First-principles data

When a substrate-free layer, 0.8 nm thick, parallel to the (110) plane of cobalt aluminide (CoAl) (Pm3̄m) (4 atomic layers, with 8.9 O atoms/nm² adsorbed in an ordered layer on the top face) is calculated with r2SCAN on rescaled PBEsol geometries (remark: not checked against measurements), the oxygen adsorption energy ΔE_ads per adatom (referenced to ½ O₂, negative if favorable, without zero-point correction) is -3.53 eV.
We ran r2SCAN meta-GGA on a substrate-free layer, 0.64 nm thick, parallel to the (0001) plane of ruthenium (Ru) (P6₃/mmc) (3 atomic layers, with 7.9 O atoms/nm² adsorbed in an ordered layer on the top face) (remark: not checked against measurements) and found that its oxygen adsorption energy ΔE_ads per adatom (referenced to ½ O₂, negative if favorable, without zero-point correction) is -2.70 eV.
We ran RPBE on rescaled r2SCAN geometries on a substrate-free layer, 1.75 nm thick, parallel to the (0001) plane of molybdenum phosphide (MoP) (P6̄m2) (11 atomic layers, both faces Mo-terminated, with 5.5 O atoms/nm² adsorbed in an ordered layer on the top face) (remark: not checked against measurements) and found that its oxygen adsorption energy ΔE_ads per adatom (referenced to ½ O₂, negative if favorable, without zero-point correction) is -3.80 eV.
When a substrate-free layer, 0.67 nm thick, parallel to the (010) plane of nickel monosilicide (NiSi) (Pnma) (4 atomic layers, with 3.5 O atoms/nm² adsorbed in an ordered layer on the top face) is calculated with r2SCAN meta-GGA (remark: not checked against measurements), the oxygen adsorption energy ΔE_ads per adatom (referenced to ½ O₂, negative if favorable, without zero-point correction) is -3.73 eV.
When a substrate-free layer, 0.63 nm thick, parallel to the (110) plane of rhodium aluminide (RhAl) (Pm3̄m) (3 atomic layers, with 8 O atoms/nm² adsorbed in an ordered layer on the top face) is calculated with RPBE on rescaled r2SCAN geometries (remark: not checked against measurements), the oxygen adsorption energy ΔE_ads per adatom (referenced to ½ O₂, negative if favorable, without zero-point correction) is -2.65 eV.
We ran RPBE on rescaled r2SCAN geometries on a free-standing 0.77 nm thick (100) film of Ir (Fm-3m) (4 atomic layers, with 6.7 O atoms/nm² adsorbed in an ordered layer on the top face) (remark: not checked against measurements) and found that its oxygen adsorption energy ΔE_ads per adatom (referenced to ½ O₂, negative if favorable, without zero-point correction) is -1.74 eV.
When a substrate-free layer, 1.21 nm thick, parallel to the (110) plane of nickel monoaluminide (NiAl) (Pm3̄m) (6 atomic layers, with 8.6 O atoms/nm² adsorbed in an ordered layer on the top face) is calculated with PBEsol on rescaled r2SCAN geometries (remark: not checked against measurements), the oxygen adsorption energy ΔE_ads per adatom (referenced to ½ O₂, negative if favorable, without zero-point correction) is -3.50 eV.
When a substrate-free layer, 1.84 nm thick, parallel to the (110) plane of copper dialuminide (CuAl₂) (I4/mcm) (17 atomic layers, both faces Al-terminated and cut 1.35 Å above the next Al layer, with 4.9 O atoms/nm² adsorbed in an ordered layer on the top face) is calculated with r2SCAN meta-GGA (remark: not checked against measurements), the oxygen adsorption energy ΔE_ads per adatom (referenced to ½ O₂, negative if favorable, without zero-point correction) is -4.41 eV.
We ran PBEsol on rescaled r2SCAN geometries on a substrate-free layer, 0.78 nm thick, parallel to the (001) plane of molybdenum disilicide (MoSi₂) (I4/mmm) (6 atomic layers, both faces Si-terminated and cut 1.29 Å above the next Mo layer, with 9.7 O atoms/nm² adsorbed in an ordered layer on the top face) (remark: not checked against measurements; partly reconstructed from the ideal cut) and found that its oxygen adsorption energy ΔE_ads per adatom (referenced to ½ O₂, negative if favorable, without zero-point correction) is -3.03 eV.
When a substrate-free layer, 1.84 nm thick, parallel to the (111) plane of cobalt disilicide (CoSi₂) (Fm3̄m) (18 atomic layers, both faces Si-terminated and cut 0.77 Å above the next Co layer, with 8.2 O atoms/nm² adsorbed in an ordered layer on the top face) is calculated with r2SCAN meta-GGA (remark: not checked against measurements), the oxygen adsorption energy ΔE_ads per adatom (referenced to ½ O₂, negative if favorable, without zero-point correction) is -2.57 eV.
When a substrate-free layer, 1.17 nm thick, parallel to the (110) plane of tantalum (Ta) (Im3̄m) (5 atomic layers, with 6.5 O atoms/nm² adsorbed in an ordered layer on the top face) is calculated with PBEsol on rescaled r2SCAN geometries (remark: not checked against measurements), the oxygen adsorption energy ΔE_ads per adatom (referenced to ½ O₂, negative if favorable, without zero-point correction) is -4.84 eV.
We ran r2SCAN meta-GGA on a substrate-free layer, 0.66 nm thick, parallel to the (100) plane of cobalt monosilicide (CoSi) (P2₁3) (12 atomic layers, both faces Co/Si-terminated and cut 0.87 Å above the next Co/Si layer, with 5.2 O atoms/nm² adsorbed in an ordered layer on the top face) (remark: not checked against measurements; magnetic here, unlike the bulk, perhaps spuriously) and found that its oxygen adsorption energy ΔE_ads per adatom (referenced to ½ O₂, negative if favorable, without zero-point correction) is -2.82 eV.